At the r2SCAN level, an O atom (bonded to 3 In and 1 Ga; 3.01 Å from the defect) at an O vacancy holding one H (charge +1; as H on metal; the missing O was bonded to 4 In; nearest metals In at 2.2 Å, In at 2.3 Å, In at 2.5 Å, In at 2.5 Å and Ga at 3.5 Å) in amorphous InGaZnO4 of low density (5.53 g/cm³) (remark: not checked against measurements; a learned potential made the glass; without the cell's charged background, about 0.2 eV higher per unit of positive charge; with the core hole its sign may differ) shows an initial-state oxygen 1s core-electron binding energy minus its mean value in the film without defects of -0.09 eV and an O 1s binding energy shift without final-state effects, relative to the same atom in the absence of the defect of 0.07 eV.